We ran r2SCAN+rVV10 on BaThTe₄ (P2₁) (gap: G0W0, wavelength: 1064, thickness: 500) and found that its calculated Kane energy EP of the lowest direct interband transition is 1.35 eV.
We ran r2SCAN+rVV10 on NaSbBr₄ (Pnna) and found that its calculated Kane energy EP of the lowest direct interband transition is 0.00 eV.
We ran r2SCAN+rVV10 on NaCaTaS₄ (Pnma) and found that its calculated Kane energy EP of the lowest direct interband transition is 0.04 eV.
We ran r2SCAN+rVV10 on HgTeO₄ (P2/c) and found that its calculated Kane energy EP of the lowest direct interband transition is 0.15 eV.
We ran r2SCAN+rVV10 on Rb₂SnAs₂ (Ibam) and found that its calculated Kane energy EP of the lowest direct interband transition is 0.00 eV and its calculated offset of the absorption edge above Eg is 0.37 eV.
When thorium tritelluride (P2₁/m) is calculated with r2SCAN+rVV10, the calculated Kane energy EP of the lowest direct interband transition is 0.00 eV.
We ran r2SCAN meta-GGA on potassium cuprate(III) (Cmcm) and found that its calculated Kane energy EP of the lowest direct interband transition is 0.00 eV.
When K₂Na₂ZnP₂ (R-3m) is calculated with r2SCAN+rVV10, the calculated Kane energy EP of the lowest direct interband transition is 0.00 eV.
When Ba₂La₃P₃H₄ (I4/mmm) is calculated with r2SCAN meta-GGA, the calculated Kane energy EP of the lowest direct interband transition is 0.44 eV.
We ran r2SCAN meta-GGA on scandium carbodiimide (C2/m) (gap: HSE06, wavelength: 589, thickness: 500) and found that its calculated Kane energy EP of the lowest direct interband transition is 0.59 eV.
When SbIF₂ (Cm) is calculated with r2SCAN meta-GGA, the calculated Kane energy EP of the lowest direct interband transition is 0.01 eV.
When Zn₂InGe₂As₅ (C222₁) is calculated with r2SCAN+rVV10, the calculated Kane energy EP of the lowest direct interband transition is 9.40 eV.